Simulation summary

We ran PBEsol on triclinic Li3AgC2O6 (P1) (remark: doubtful: the cell and its end members may not have kept one structure) and found that its mixing energy relative to Ag2CO3 and Li2CO3 in the P21/m structure is 14.70 meV/atom.